DFT results

When interstitial H in amorphous In-Ga-O with an In/Ga atomic ratio of 2/1 (charge +1, as a hydroxyl whose O is bonded to Ga at 1.96 Å, Ga at 2.28 Å, In at 2.28 Å, with the next O 1.84 Å from H) is calculated with DFT (r2SCAN) (remark: a learned potential made the glass; this method's wavenumbers just missed their lab check), the harmonic O-H stretching frequency is 3259 cm-1, the O–H bond length is 0.990 Å and the net charge on H by Bader partitioning is 0.61 e.
When intact adsorbed (3-aminopropyl)triethoxysilane on a-SiO$_2$ functionalized with OH at 4.1 groups/nm² (coverage 0.69 per nm²) is calculated with r²SCAN on r²SCAN+rVV10 geometries (remark: one small patch, and a learned potential made the glass; the surface is metastable, as it has a lower form), the E$_{vac}$(with adsorbate) − E$_{vac}$(without adsorbate) is -0.92 eV.
We ran DFT (r2SCAN) on a Ga atom (bonded to 4 O; 3.48 Å from the defect) at interstitial H (charge -1; as H on metal; nearest metals Ga at 1.5 Å, Zn at 2.3 Å, Ga at 2.5 Å, Ga at 2.9 Å and Zn at 3.0 Å) in InGaZnO$_4$ in the amorphous phase (remark: such values missed their lab check; a learned potential made the glass; the structure isn't a minimum in HSE06; usually not the lowest form at this charge) and found that its ⁷¹Ga quadrupolar coupling constant C_Q is -12.0 MHz and its EFG asymmetry parameter η is 0.55.
We ran PBEsol on HSE06 geometries on a vacancy on the N sublattice (V$_{N}$) in wurtzite GaN (charge +2, spin 1/2, about C3v symmetry, nucleus: Ga with 3 N at 1.89 to 1.90 Å, with the most spin, mean of 3 alike) (remark: this charge is never the stable one; the isotropic part lacks core polarization) and found that its isotropic hyperfine parameter a(⁶⁹Ga) is 97.2 MHz and its ⁶⁹Ga anisotropic hyperfine parameter b (A∥ = a + 2b) is 26.5 MHz.